Calculated properties

crystal & case & method & remark & initial-state O 1s core-level binding energy shift relative to the O average in the defect-free film [eV] & initial-state O 1s core-level shift (CLS) from the same atom's binding energy in the pristine structure [eV] \\
\hline
amorphous 1:1:4 indium-gallium-zinc oxide & O atom (bonded to 1 In, 1 Ga and 2 Zn; 2.85 Å from the defect) (the lower in shift of 2 such) at an O vacancy (charge 0; the missing O was bonded to 1 Ga and 2 Zn; nearest metals Ga at 1.5 Å, Zn at 1.7 Å, Zn at 1.7 Å, Zn at 3.4 Å and Zn at 3.4 Å) & r²SCAN & not checked against measurements; a learned potential made the glass; with the core hole its sign may differ & 0.29 & -0.19 \\
amorphous 2:1:1 indium-gallium-zinc oxide & O atom (bonded to 2 In and 1 Ga; 3.69 Å from the defect) at an O vacancy (charge +2; the missing O was bonded to 4 In; nearest metals In at 2.1 Å, In at 2.2 Å, In at 2.6 Å, In at 2.9 Å and In at 3.5 Å) & r²SCAN & not checked against measurements; a learned potential made the glass; without the cell's charged background, about 0.2 eV higher per unit of positive charge; with the core hole its sign may differ & 0.09 & 0.29 \\
a-InGaO (In:Ga = 1:1) & O atom (bonded to 1 In and 2 Ga; 3.72 Å from the defect) at an O vacancy (charge +2; the missing O was bonded to 2 In and 1 Ga; nearest metals In at 2.1 Å, Ga at 2.5 Å, In at 2.6 Å, In at 3.2 Å and In at 3.3 Å) & r²SCAN & not checked against measurements; a learned potential made the glass; includes a lasting rearrangement of the glass; without the cell's charged background, about 0.2 eV higher per unit of positive charge; with the core hole its sign may differ & 0.34 & -0.04 \\
amorphous 4:1:1 indium-gallium-zinc oxide & O atom (bonded to 3 In and 1 Ga; 3.86 Å from the defect) at an O vacancy holding one H (charge +1; as H on metal; the missing O was bonded to 4 In; nearest metals In at 2.0 Å, In at 2.3 Å, In at 2.6 Å, In at 2.6 Å and In at 3.5 Å) & r²SCAN & not checked against measurements; a learned potential made the glass; without the cell's charged background, about 0.2 eV higher per unit of positive charge; with the core hole its sign may differ & 0.03 & 0.02 \\
amorphous 5:1:6 indium-gallium-zinc oxide & O atom (bonded to 2 In and 1 Zn; 3.10 Å from the defect) at an O vacancy holding one H (charge +1; as H on metal; the missing O was bonded to 1 In, 1 Ga and 2 Zn; nearest metals Ga at 1.8 Å, Zn at 2.0 Å, In at 2.1 Å, Zn at 2.7 Å and Zn at 3.0 Å) & r²SCAN & not checked against measurements; a learned potential made the glass; without the cell's charged background, about 0.2 eV higher per unit of positive charge; with the core hole its sign may differ & -0.55 & 0.12 \\
low-density a-InGaZnO$_{4}$ (ρ = 5.53 g/cm³) & O atom (bonded to 1 In, 1 Ga and 1 Zn; to 1 In, 1 Ga and 2 Zn without the defect; 1.81 Å from the defect) at interstitial H (charge -1; as a hydroxyl; nearest metals Zn at 2.3 Å, In at 2.6 Å, Zn at 2.9 Å, In at 2.9 Å and Ga at 2.9 Å) & r²SCAN & not checked against measurements; a learned potential made the glass; metals trap two of the electrons, and in HSE06 such forms are almost never as stable as charge +1; without the cell's charged background, about 0.2 eV higher per unit of positive charge; with the core hole its sign may differ & -0.23 & -0.15 \\
amorphous 4:2:3 indium-gallium-zinc oxide & O atom (bonded to 3 In and 1 Ga; 2.73 Å from the defect) at an O vacancy holding one H (charge +1; as H on metal; the missing O was bonded to 2 In and 1 Ga; nearest metals Ga at 1.7 Å, In at 2.2 Å, In at 2.3 Å, Zn at 2.7 Å and Zn at 3.5 Å) & r²SCAN & not checked against measurements; a learned potential made the glass; without the cell's charged background, about 0.2 eV higher per unit of positive charge; with the core hole its sign may differ & 0.68 & -0.12 \\
a-GaZnO (Ga:Zn = 1:1) & O atom (bonded to 2 Ga and 1 Zn; 3.00 Å from the defect) at an O vacancy holding one H (charge +1; as H on metal; the missing O was bonded to 2 Ga and 2 Zn; nearest metals Zn at 1.8 Å, Zn at 2.0 Å, Ga at 2.5 Å, Zn at 3.0 Å and Ga at 3.0 Å) & r²SCAN & not checked against measurements; a learned potential made the glass; without the cell's charged background, about 0.2 eV higher per unit of positive charge; with the core hole its sign may differ & -0.37 & -0.08 \\
amorphous In-Ga-Zn oxide (In:Ga:Zn = 1:1:2) & O atom (bonded to 1 Ga and 3 Zn; 3.28 Å from the defect) at an O vacancy holding one H (charge +1; as H on metal; the missing O was bonded to 1 In, 1 Ga and 2 Zn; nearest metals Zn at 1.9 Å, Ga at 1.9 Å, In at 2.2 Å, Zn at 2.4 Å and In at 3.4 Å) & r²SCAN & not checked against measurements; a learned potential made the glass; without the cell's charged background, about 0.2 eV higher per unit of positive charge; with the core hole its sign may differ & 0.43 & 0.25 \\
amorphous In-Ga-Zn oxide (In:Ga:Zn = 3:2:1) & O atom (bonded to 1 In, 2 Ga and 1 Zn; 3.70 Å from the defect) at an O vacancy holding one H (charge -1; as H on metal; the missing O was bonded to 2 In and 1 Zn; nearest metals In at 2.0 Å, Zn at 2.3 Å, In at 2.5 Å, Ga at 2.8 Å and Ga at 3.4 Å) & r²SCAN & not checked against measurements; a learned potential made the glass; it may ionize in a larger cell; metals trap two of the electrons, and in HSE06 such forms are almost never as stable as charge +1; without the cell's charged background, about 0.2 eV higher per unit of positive charge; with the core hole its sign may differ & 0.65 & 0.12 \\
a-GaZnO (Ga:Zn = 1:2) & O atom (bonded to 1 Ga and 3 Zn; 3.98 Å from the defect) at interstitial H (charge -1; as a hydroxyl; nearest metals Zn at 2.4 Å, Ga at 2.4 Å, Zn at 2.4 Å, Zn at 2.7 Å and Zn at 2.7 Å) & r²SCAN & not checked against measurements; a learned potential made the glass; metals trap two of the electrons, and in HSE06 such forms are almost never as stable as charge +1; without the cell's charged background, about 0.2 eV higher per unit of positive charge; with the core hole its sign may differ & 0.00 & -0.67 \\
a-InZnO (In:Zn = 1:5) & O atom (bonded to 4 Zn; 3.64 Å from the defect) at interstitial H (charge -1; as H on metal; nearest metals Zn at 1.6 Å, Zn at 1.9 Å, Zn at 2.4 Å, Zn at 2.4 Å and Zn at 2.9 Å) & r²SCAN & not checked against measurements; a learned potential made the glass; usually not the lowest form at this charge; without the cell's charged background, about 0.2 eV higher per unit of positive charge; with the core hole its sign may differ & -0.15 & 0.00 \\